BeZnSn2As4 in No. 82 by r2SCAN meta-GGA (remark: signs depend on the cell's orientation) => e14 -0.08 C/m², e15 0.02 C/m², e31 0.01 C/m², e36 -0.07 C/m²
InSb(P2O7)2 in Pna21 by r2SCAN meta-GGA (remark: signs depend on the cell's orientation) => e15 -0.01 C/m², e24 0.01 C/m², e31 0.01 C/m², e32 0.06 C/m², e33 0.08 C/m²
SrLaMnSnO6 in P1 by r2SCAN+U and HSE06 (remark: signs depend on the cell's orientation) => e31 0.09 C/m², e32 -0.05 C/m², e33 -0.01 C/m², e34 -0.01 C/m², e35 0.11 C/m², e36 0.01 C/m²
MgAl2Te3Se in No. 1 by r2SCAN+rVV10 and r2SCAN (remark: signs depend on the cell's orientation) => e31 0.01 C/m², e32 -0.04 C/m², e33 0.00 C/m², e34 0.02 C/m², e35 0.01 C/m², e36 -0.14 C/m²
åkermanite-type Ba2MnGe2O7 by r2SCAN+U and HSE06 (remark: signs depend on the cell's orientation) => e14 0.09 C/m², e36 -0.07 C/m²
TiMnIrSi in No. 216 by r2SCAN meta-GGA (remark: signs depend on the cell's orientation) => e14 -0.68 C/m²
CaMn2(P2O7)2 in No. 1 by r2SCAN+U and HSE06 (remark: signs depend on the cell's orientation) => e21 -0.31 C/m², e22 -0.30 C/m², e23 -0.27 C/m², e24 -0.35 C/m², e25 0.19 C/m², e26 0.19 C/m²
low-cristobalite AlPO4 in C2221 by r2SCAN meta-GGA (remark: signs depend on the cell's orientation) => e14 -0.27 C/m², e25 -0.27 C/m², e36 -0.11 C/m²
high-temperature barium metasilicate by r2SCAN meta-GGA (remark: signs depend on the cell's orientation) => e14 0.04 C/m², e25 -0.02 C/m², e36 0.35 C/m²
KAs in P212121 by r2SCAN+rVV10 and r2SCAN (remark: signs depend on the cell's orientation) => e14 0.08 C/m², e25 0.22 C/m², e36 -0.07 C/m²
LaNb3O9 in C2 by r2SCAN meta-GGA (remark: signs depend on the cell's orientation) => e34 6.60 C/m², e36 0.14 C/m²
cadmium(II) selenide (CdSe) in No. 186 by r2SCAN+rVV10 and r2SCAN (remark: signs depend on the cell's orientation) => e15 -0.14 C/m², e31 -0.15 C/m², e33 0.29 C/m²
SrAl2(PO4)2F2 in No. 19 by r2SCAN meta-GGA (remark: signs depend on the cell's orientation) => e14 -0.81 C/m², e25 -0.05 C/m², e36 0.02 C/m²
ordered CdTe0.75Se0.25 in No. 215 by r2SCAN+rVV10 and r2SCAN (remark: signs depend on the cell's orientation) => e14 -0.11 C/m²
YScO2S in No. 99 by r2SCAN meta-GGA (remark: signs depend on the cell's orientation) => e15 0.17 C/m², e31 0.13 C/m², e33 0.43 C/m²
samarium calcium oxoborate (Ca4SmO(BO3)3) in No. 8 by r2SCAN meta-GGA (remark: signs depend on the cell's orientation) => e31 0.42 C/m², e32 0.51 C/m², e33 -0.15 C/m², e35 -0.04 C/m²
half-Heusler ZrNiSn in F-43m by r2SCAN meta-GGA (remark: signs depend on the cell's orientation) => e14 -0.09 C/m²
zirconium(IV) sulfide (ZrS2) in No. 186 by r2SCAN+rVV10 and r2SCAN (remark: signs depend on the cell's orientation) => e15 -0.06 C/m², e31 0.04 C/m², e33 0.01 C/m²
Mg5MnSb4 in P3m1 by r2SCAN+rVV10 and PBEsol+U (remark: signs depend on the cell's orientation) => e15 0.05 C/m², e22 -0.11 C/m², e31 0.12 C/m², e33 -0.14 C/m²
Ba3Tm4O9 in R32 by r2SCAN meta-GGA (remark: signs depend on the cell's orientation) => e11 0.07 C/m², e14 -0.18 C/m²
Na3BeAlSi2O8 in No. 18 by r2SCAN meta-GGA (remark: signs depend on the cell's orientation) => e14 -0.07 C/m², e25 0.05 C/m², e36 -0.03 C/m²
lithium chromium diphosphate (LiCrP2O7) in No. 4 by r2SCAN+U and HSE06 (remark: signs depend on the cell's orientation) => e34 0.20 C/m², e36 -0.03 C/m²
Sr4Zr4O11 in P1 by r2SCAN meta-GGA (remark: signs depend on the cell's orientation) => e21 0.27 C/m², e22 0.61 C/m², e23 0.16 C/m², e24 -0.25 C/m², e25 -0.10 C/m², e26 0.24 C/m²
Y3Bi5O12 in No. 217 by r2SCAN meta-GGA (remark: signs depend on the cell's orientation) => e14 0.23 C/m²